Crystal & Symmetry & Case & Method & Remark & Result \\
\hline
HfO2 (polar orthorhombic, No. 29) doped with Mg and W on 3.12% and 3.12% of the cation sites respectively & - & stress-free, one Hf30MgWO64 SQS, homogeneous ferroelectric reversal, oxygen shifting across the cation planes via the Pbcm phase & r2SCAN+rVV10 & - & anion switching displacement relative to the cations (mean) 0.698 Å; average dynamical charge per anion along the switching path -2.04 e \\
InP (indium phosphide) & F-43m & P primary knock-on atom (PKA), T = 0 K, 144 atoms, CN = 4 (In), initial velocity along [-0.2 -1 -0.57], 29° off the PKA→bonded neighbor vector, impact parameter b = 1.2 Å to In 2.2 Å ahead & r2SCAN molecular dynamics & - & greatest distance of the primary recoil atom from its original site for an initial kinetic energy of 6.91 eV 1.80 Å; greatest distance of the primary recoil atom from its original site for an initial kinetic energy of 8.29 eV 1.95 Å; greatest distance of the primary recoil atom from its original site for an initial kinetic energy of 9.95 eV 2.52 Å; greatest distance of the primary recoil atom from its original site for an initial kinetic energy of 11.9 eV 2.96 Å; greatest distance of the primary recoil atom from its original site for an initial kinetic energy of 13.1 eV 3.37 Å; greatest distance of the primary recoil atom from its original site for an initial kinetic energy of 14.3 eV 4.20 Å \\
P42/nmc tetragonal ZrO2 containing 6.25% yttrium and 3.12% tungsten on the metal sites & - & relaxed lattice parameters and positions (zero stress), one Zr29Y2WO64 SQS, no configurational averaging & hybrid DFT (HSE06) & not checked against measurements & calculated band gap (counting any defect levels) 4.56 eV \\
alpha-quartz silica & P3221 & Ga-N pair (Ga_Si–N_O), lowest-energy structure taken separately for each charge & hybrid DFT (HSE06) & the supercell may bias an open shell's anisotropy; depends on the cell's size; not checked against measurements & change in formation energy per unit tensile biaxial strain in the (001) plane for charge state +1 with the Fermi level at the valence band maximum -41 meV/%; dE_f/dε for uniaxial stress ∥ [100] (ε > 0 in tension, q = +1, EF = E_VBM, min. over orientations) -97 meV/%; max. dE_f/dε over orientations (uniaxial stress ∥ [100], tensile ε > 0, q = +1, EF = E_VBM) 76 meV/% \\